Computed values

| Formula | Symmetry | System | Method | Remark | Calculated smallest direct gap [eV] |
|---|---|---|---|---|---|
| Al$_2$KNbO$_6$(001) surface | C2/c, No. 15 | 8.5 Å film | hybrid DFT (HSE06) | - | 4.305 |
| SrScSb | P4/nmm | (100) surface, 11.3 Å film | MGGAC | doubtful: the gap is so narrow that the bands may be crossed or inverted | 0.041 |
| HfSSe | C2/m | - | DFT (r2SCAN) | - | 1.093 |
| Ba2MgS2I2 | I4/mmm | - | HISS | - | 4.083 |
| CaSe$_3$Sn$_2$(010) surface | C2/m, No. 12 | 12.7 Å film | HISS | - | 1.111 |
| Cl$_2$N$_2$O$_4$PdRb$_2$ | Cmce, No. 64 | - | TASK | - | 2.545 |
| MgAl2GeN4 | I-42m | - | N12-SX | - | 4.782 |
| Cd$_4$MgO$_5$ | - | (001)-oriented film, about 9 Å thick | vdW-DF3-opt1 | - | 0.520 |